{"formula": "tetragonal Mn3 Rh4 Si1", "sg": "I4/mmm, #139", "xc": "DFT (r2SCAN)", "ρ × λ (worst axis) [×10⁻¹⁶ Ω m²]": 17.3, "transport spin polarisation [%]": 40}
{"formula": "monoclinic Au1 Ca4 Pt1", "sg": "C2/c, #15", "xc": "DFT (r2SCAN)", "ρ × λ (worst axis) [×10⁻¹⁶ Ω m²]": 33.8}
{"formula": "Ca8Zn2Al", "sg": "Immm", "xc": "DFT (r2SCAN)", "ρ × λ (worst axis) [×10⁻¹⁶ Ω m²]": 63.8}
{"formula": "tetragonal Ga1 In1 Mg5", "sg": "P4/mmm, #123", "xc": "DFT (r2SCAN)", "ρ × λ (worst axis) [×10⁻¹⁶ Ω m²]": 14.4}
{"formula": "orthorhombic Ge4 Ni4 Sc1 Zr2", "sg": "Immm, #71", "xc": "DFT (r2SCAN)", "ρ × λ (worst axis) [×10⁻¹⁶ Ω m²]": 38.1}
{"formula": "tetragonal Mo1 Nb14 Zn1", "sg": "P4/mmm, #123", "xc": "DFT (r2SCAN)", "ρ × λ (worst axis) [×10⁻¹⁶ Ω m²]": 8.52}
{"formula": "tetragonal Cu4 La1 Pd8", "sg": "I4/mmm, #139", "xc": "DFT (r2SCAN)", "ρ × λ (worst axis) [×10⁻¹⁶ Ω m²]": 20.0}
{"formula": "tetragonal Ag1 In1 Mg5", "sg": "P4/mmm, #123", "xc": "DFT (r2SCAN)", "ρ × λ (worst axis) [×10⁻¹⁶ Ω m²]": 12.1}
{"formula": "W4Rh5Zn", "sg": "P4/mmm", "xc": "DFT (r2SCAN)", "ρ × λ (worst axis) [×10⁻¹⁶ Ω m²]": 14.8}
{"formula": "rhombohedral Ca2 Cu1 Pd3", "sg": "R-3m, #166", "xc": "DFT (r2SCAN)", "ρ × λ (worst axis) [×10⁻¹⁶ Ω m²]": 17.8}
{"formula": "orthorhombic Pd1 Si3 V12", "sg": "Pmmm, #47", "xc": "DFT (r2SCAN)", "ρ × λ (worst axis) [×10⁻¹⁶ Ω m²]": 19.3}
{"formula": "Mo15S19", "sg": "P63/m", "xc": "DFT (r2SCAN)", "ρ × λ (worst axis) [×10⁻¹⁶ Ω m²]": 195, "transport spin polarisation [%]": 12}